DFT results

o-hafnium oxide (Pca2_1), (Ti_Hf + O_i) complex, charge -1, spin 1/2, about C1 symmetry, nucleus: Hf with 8 O at 2.08 to 2.46 Å, 2.09 Å from the atom with the most spin
functional: DFT-HSE06
remark: this charge is never the stable one; the electron may be partly the host's own
net spin on the atom (in its Voronoi cell): -0.013 electrons
net s spin on the atom (in its PAW sphere): -0.001 electrons
net p spin on the atom (in its PAW sphere): -0.001 electrons
net d spin on the atom (in its PAW sphere): -0.012 electrons